| formula | symmetry | case | theory | remark | result |
|---|---|---|---|---|---|
| (111) surface of cubic bixbyite Y2O3, initially clean, following adsorption of 1.5 HF nm⁻² | - | simulation cell with a 1.94 nm² cross-section parallel to the surface | r²SCAN+rVV10 | - | valence band maximum of the slab's upper half relative to vacuum -5.63 eV; lowest empty level of the top half of the slab, measured from vacuum -1.34 eV |
| Y-substituted polar orthorhombic ZrO2 with Y on 12.5% of cation sites and 3.12% of the O sites vacant to compensate it | - | (111) film with εxx = εyy = +2% in the film plane, one quasirandom Zr28Y4O62 supercell, monodomain, index 1 for the long axis, index 3 for the polarization direction relative to fluorite | DFT-r2SCAN | not checked against measurements; the polar phase is strongly distorted; a more distorted form of the stress-free polar phase is lower | elastic tensor component C44 54 GPa; elastic tensor component C55 26 GPa; elastic tensor component C66 69 GPa |
| clean W(110) surface | - | reaction AlCl3 → AlCl2* + Cl* at a full inhibitor layer of butanethiol (bound by BuSH → C4H9* + S* + ½ H2; 2.7 per nm²), A = 1.48 nm², P = 10 Pa | transition-state theory on optB88-vdW//r²SCAN+rVV10 | not checked against measurements; an unconfirmed saddle; the inhibitors move aside, over an unknown barrier; with estimated vibrations | Arrhenius activation energy Ea with the adsorbed state as initial state, T = 250 °C 0.37 eV; log k (base 10, k in s⁻¹) for the surface reaction from the adsorbed state at 250 °C 9.6; log10 of the reverse rate constant in s⁻¹ at 250 °C 8.5; log10 of the site-normalized forward reaction rate in s⁻¹ at 250 °C, treating the reaction as irreversible 4.3 |
| otherwise hydrogen-covered silicon (110) surface | - | reaction P(SiH3)3(g) → P(SiH3)2* + SiH3* (dissociative adsorption) at two bonded surface atoms (bare Si and bare Si), cell cross-section 1.25 nm² parallel to the surface | HSE06-D3(BJ)//r²SCAN+rVV10 with a CCSD(T) cluster correction | not checked against measurements | ΔE_ads before reaction (negative if bound) -1.30 eV; reaction energy ΔE, separated reactants → product -2.39 eV |
| interstitial molecular O2 in amorphous InGaZnO4 | - | site by a void, relaxed structure for q = 0: triplet O2, zero metal coordination on each O | HSE06 (relaxed in HSE06) | a learned potential made the glass; not checked against measurements, and a related check on crystals missed; one site in one model; includes a lasting rearrangement of the glass | correlation energy U -0.06 eV |
| gas-phase reaction Mo(C6H6)(CO)⁻ → Mo(C6H6)⁻ + CO | - | - | ωB97M-V//ωB97X-D3(BJ) | not checked against measurements | energy change on dissociation at 0 K 2.03 eV |
| cleavage of the N,N'-dimethylacetamidinate ligand from adsorbed AlH(Me-amd) on Al/Ni-terminated NiAl(110) (both fragments remaining adsorbed) | - | Me-amd: N,N'-dimethylacetamidinate | rev-vdW-DF2 | the saddle has no imaginary mode on a rigid slab | stretched Al-N bond length in the TS geometry (bond breaking) 2.43 Å; net charge on the adsorbate at the saddle point (Bader partitioning) -0.39 e; ZPVE correction to the forward barrier height -0.03 eV |
| gas-phase dissociative ionization e⁻ + n-C6H14 → nBu + C2H5⁺ + 2 e⁻ | - | parent molecule: hexane | ωB97M-V//ωB97X-D3(BJ) | - | Eth (thermochemical, 0 K) 11.72 eV |
| ThCr2Si2-type SrCo2Si2 | - | at the r2SCAN equilibrium geometry | DFT-PBEsol | - | ballistic conductance per unit area across the (001) plane 0.402 ×10¹⁵ S/m²; ballistic conductance per unit area across the (100) plane 0.366 ×10¹⁵ S/m²; ballistic conductance per unit area across the (110) plane 0.381 ×10¹⁵ S/m²; ballistic conductance per unit area across the (101) plane 0.391 ×10¹⁵ S/m²; ballistic conductance per unit area across the (111) plane 0.387 ×10¹⁵ S/m² |
| lanthanum ruthenium germanide LaRuGe3 | I4mm | at the r2SCAN equilibrium geometry | DFT-HSE06 | - | average Fermi velocity 6.98 ×10⁵ m/s |
| Si(CH3)(CHCH2)* fragmentation step giving SiCHCH2* + CH3* on an Cu(111) slab | - | - | rev-vdW-DF2 | - | stretched Si-C bond length in the TS geometry (bond breaking) 2.74 Å; absolute value of the transition-state imaginary frequency, frozen slab 122 cm⁻¹; net charge on the adsorbate at the saddle point (Bader partitioning) 0.18 e; ZPVE correction to the forward barrier height -0.03 eV |
| clean Mo(110) surface | - | N atom (bonded to 2 C and Ti) of intact adsorbed Ti(NMe2)4, adsorption density 0.89 nm⁻² | r²SCAN ΔSCF on r²SCAN+rVV10 geometries | not checked against measurements | initial-state part of the N 1s shift (relative to N bonded to 2 C and Ti in gaseous Ti(NMe2)4, after adding the adsorbate-free surface's work function) 1.59 eV |